{"compound": "volume diffusion of titanium in copper", "method": "r2SCAN meta-GGA", "remark": "this method missed its lab check", "migration energy of the Ti–vacancy pair on Cu sites [eV]": 0.73}